Simulation summary

CH3C(CH3)OH* dissociation to CH3C(CH2)OH* + H* at the (111) surface of iridium by harmonic transition-state theory on rev-vdW-DF2 (remark: this method missed its lab check on barriers) => log10(k1/s⁻¹), forward step, T = 200 °C 8.8, log10(k1/s⁻¹), forward step, T = 300 °C 9.5, log10(k1/s⁻¹), forward step, T = 400 °C 10.0, lg(k_rev/s⁻¹) at 300 °C, site-normalised, unit coverages 6.1